First-principles data

We ran DFT-HSE06 on the (100) surface of Cs2IrClBr5 (I4mm) (14.7 Å film) and found that its computed band gap is 1.01 eV. We ran HISS on ZnCePO (R3̄m, no. 166) and found that its largest atomic spin magnetic moment is 0.907 μB. We ran DFT-r2SCAN on a neutral Ta monovacancy (V_Ta) (14-fold site) in CrTa₈ (I4/mmm, no. 139) (27-atom simulation cell) and found that its average outward breathing displacement of the defect's nearest neighbours is -0.022 angstrom and its displacement d_max of the most displaced host atom is 0.164 angstrom. When IOF₃ (P2₁2₁2₁, no. 19) is calculated with r2SCAN+D3(BJ), the lattice constant c is 11.17 angstrom. When a Mo-on-Ge substitution (Mo_Ge) (next to 3 Co and 6 Ti) in CoTiGe (P31m, no. 157) (1 in every 9 substituted) is calculated with r2SCAN+rVV10, the average DOS within approximately ±0.4 eV of the Fermi level is 0.716 states/eV per atom, the spin polarization near the Fermi level is 0.57 %, the net spin magnetization integrated over the cell is 1.932 μB and the largest atomic spin magnetic moment is 0.587 μB. When Ag5ZnIn (P4/mmm) is calculated with DFT-PBEsol, the average DOS within approximately ±0.4 eV of the Fermi level is 0.336 states/eV per atom. When AlCuTi(112̄0) (P6̄m2, no. 187) (film thickness 4.2 Å) is calculated with HSEsol, the average DOS within approximately ±0.2 eV of the Fermi level is 0.717 states/eV per atom. We ran SevenNet-l3i5 (machine-learned potential) on Mo₆Nb₂Ti (P1̄, no. 2) and found that its isotropic shear modulus μ (Hill approximation) is 40.44 GPa, its E_Hill is 114.3 GPa, its Poisson's ratio (Voigt–Reuss–Hill average) is 0.413, its isotropic aggregate VP is 5.452 km/s, its polycrystalline shear wave velocity is 2.101 km/s and its Debye temperature from elastic constants is 279.8 K. We ran DFT-r2SCAN on a neutral Mg vacancy in Ba3CaMg (Cmcm) (30-atom cell, from the pure elements) and found that its formation energy E_f is 0.75 eV. When a vanadium-on-Nb substitution in NbTaC (P3m1, no. 156) (dopant: V, 16.7%) is calculated with LAK, the average DOS within approximately ±0.4 eV of the Fermi level is 0.291 states/eV per atom. We ran BEEF-vdW on Zn₂BeMgO₄(1 0 0) (I4̄2m, no. 121) (film thickness 4.4 Å) (remark: doubtful: it includes the strain energy of another functional's geometry) and found that its γ_surf is 2.62 J/m^2. We ran DFT-PBEsol on Ir₄Ta₂ScYSb₄ (Pm, no. 6) and found that its average volume per atom is 20.5 Å3/atom.